Computed values

1. Sc3NiGe3 (space group C2/m): DFT (r2SCAN) Sc 3d PDOS at E_F (states/eV/Sc atom) 0.60, Ni 3d PDOS at E_F (states/eV/Ni atom) 0.43, Ge 4s PDOS at E_F (states/eV/Ge atom) 0.009, Ge 4p PDOS at E_F (states/eV/Ge atom) 0.21
2. C14H11NO4S (space group P-1): r²SCAN+rVV10 conduction-band effective mass 8.30 m_0